optB88-vdW gives zinc silicon nitride (ZnSiN2) (space group R3m) (-3% equibiaxial strain in (0001)) a mean atomic volume of 10 Å³/atom.

PBE+D3(BJ) predicts that BiVS4 (space group P2/m) (remark: doubtful: the average over energy may be far from the value at the Fermi level itself, and can even change the other way) has a density of electronic states g(E) within roughly 0.2 eV on either side of the Fermi level of 0.344 states/eV per atom.

PBE+D3 gives tellurium-I (+3% strain along [1-100], no Poisson relaxation) a strain-induced change in total energy of 5.155 meV per atom and a σ_uniaxial (tensile > 0) of 1.264 GPa.

PBEsol predicts that AlBN2 (space group R3m) has a cell parameter a of 2.847 Å, a lattice parameter c of 14.01 Å, a mass density of 3.333 g/cm³ and a ⟨dNN⟩ of 1.642 Å.